{"formula": "wurtzite AlN with 4.17% Be and 4.17% Zr on the cation sublattice", "case": "fully relaxed, single Al₄₄Be₂Zr₂N₄₈ SQS", "xc": "r2SCAN meta-GGA", "remark": "the same calculation in r2SCAN+rVV10 missed its lab check", "ε∞ (E ⊥ c)": 4.37, "ε∞ (E ∥ c)": 4.58}
{"formula": "InAl₇N₈", "sg": "Cm, no. 8", "case": "molybdenum at an interstitial site, chemically ordered alloy", "xc": "r2SCAN meta-GGA", "remark": "the spin is unsure; a lower state may be missing", "N_unpaired (q = +3)": 3, "N_unpaired (q = +2)": 2, "N_unpaired (q = +1)": 1, "N_unpaired (q = 0)": 0.0, "local magnetic moment on the Mo atom in charge state +3, within its PAW sphere [μ_B]": 2.17, "local magnetic moment on the Mo atom in charge state +2, within its PAW sphere [μ_B]": 1.46}
{"formula": "aqueous cleavage of the Si-C bond of Si(OH)3-CH2OH (a cluster model of a low-k film, as made or after a plasma) by F⁻", "case": "associative pathway, 3 additional explicit waters, etchant concentration 1 mol/L", "xc": "B3LYP-D4/C-PCM", "remark": "this method missed its lab check", "G(top) − G(bottom) at 25 °C for the two points that set the ωB97M-V barrier [kJ mol⁻¹]": 159.0}
{"formula": "amorphous Al2O3 with 7.2 OH per nm²", "case": "reaction O-H* + Mo(PhEt)2 → O-Mo(PhEt)(PhEt·H)* (Mo(PhEt)2 = bis(ethylbenzene)molybdenum) at a full inhibitor layer of ethanol (bound by EtOH + OH* → C2H5O* + H2O; 5.4 per nm²), less one molecule per cell,, 1.11 nm² cell", "xc": "rev-vdW-DF2//r2SCAN+rVV10", "remark": "not checked against measurements; a spectator ligand has slipped on or left its metal; one patch of a glass that a learned potential made; the slab has a lower form", "reaction energy to the adsorbed products, relative to the separated reactants [eV]": 1.59}
{"formula": "gaseous Al(CH2Ph)Cl2", "case": "name: (benzyl)dichloroaluminium", "xc": "ωB97M-V without VV10//ωB97X-D3(BJ)", "remark": "not checked against measurements", "isotropic static electronic polarizability [Å3]": 19.7}
{"formula": "an isolated pair of neutral Sc and I atoms", "case": "lowest electronic state found, relative to the separate atoms", "xc": "scalar-relativistic LDA", "remark": "not checked against measurements", "two-body interaction energy at 0.6 Å separation [eV]": 1049.7, "two-body interaction energy at 0.7 Å separation [eV]": 621.4, "two-body interaction energy at 0.8 Å separation [eV]": 394.0, "two-body interaction energy at 0.9 Å separation [eV]": 262.7, "two-body interaction energy at 1 Å separation [eV]": 178.7, "two-body interaction energy at 1.1 Å separation [eV]": 121.4}
{"formula": "free-standing (112) slab of tetragonal (P42/nmc) HfO₂ with 8 cation layers", "case": "indices w.r.t. 3.6×3.6×5.2 Å cell, O swapped for 2 Cl on both sides, 1× per side per 36 Å²", "xc": "r2SCAN+rVV10", "remark": "not checked against measurements", "E_rel of the parent crystal (reference: bulk monoclinic P21/c) [meV per cation]": 127.8}
{"formula": "Hf dopant on the Al sublattice at the (213̄0)-plane 180° domain wall in wurtzite AlN", "case": "charge state +1, one defect per 81 Å² of an IDB* kinked every 2½ cells, wall step displacing the kinks, -2% biaxial strain perpendicular to the polarization", "xc": "r2SCAN+rVV10", "remark": "not checked against measurements; uncorrected for its images' field, which can attract the wall", "activation energy for the domain wall to step through the defect (easier direction) [eV]": 0.967, "energy barrier for the domain wall to step through the defect in the harder direction [eV]": 0.980, "overall activation energy for the domain wall to cross the defect, easier direction [eV]": 1.368, "overall energy barrier for the domain wall to pass the defect, harder direction [eV]": 1.377}
{"formula": "aqueous peracetic acid oxidation of the Ge-Si bond in a Ge(OSiH₃)₂(SiH₃)-SiH₃ cluster representing SiGe with a native oxide layer", "case": "+3 explicit H2O, 1 M etchant, 1-step oxidation, alternative to the lowest route found", "xc": "LC-ωPBE-D3(BJ)/SMD//B3LYP-D4", "remark": "this method missed its lab check; ωB97M-V's barriers for Ge and SiGe are far above those from measured etch rates", "activation free energy at 25 °C (largest rise from the reactants or any earlier minimum) [kJ mol⁻¹]": 110.4}
{"formula": "a-Hf₀.₅Zr₀.₅O₂ on a-SiO₂", "case": "Si atom (bonded to 4 O at 1.58 to 1.64 Å; 5.3 Å into the amorphous SiO2 from the interface) in a stack", "xc": "r2SCAN ΔSCF on HSE06 geometries", "remark": "atoms' shifts narrowly missed their lab check; one small model of the interface; the frozen core made Si's shifts 12% too large in test molecules", "Si 2p XPS peak shift towards higher binding energy from the average position inside the amorphous SiO₂ [eV]": 0.00}
{"formula": "Mo on Ni's site in amorphous Ni60Nb40", "case": "mean over sites", "xc": "r2SCAN meta-GGA", "remark": "a learned potential made the glass", "Bader charge of Mo [e]": -0.14, "VB(Mo) [Å3]": 16.4, "on-site magnetic moment of Mo [μ_B]": 0.0, "shortest interatomic distance from Mo [angstrom]": 2.48}
{"formula": "AlN, layered hexagonal, buckling suppressed by constraint, cation-site dopants Mg (16.7%) and Ta (8.33%)", "case": "εxx = εyy = -2% referred to the wurtzite phase's (0001) plane, one SQS realization, Al₃₆Mg₈Ta₄N₄₈", "xc": "r2SCAN+rVV10", "mean net Bader charge of Al [e]": 2.52, "mean net Bader charge of Mg [e]": 1.69, "mean net Bader charge of Ta [e]": 2.52, "mean net Bader charge of N [e]": -2.38}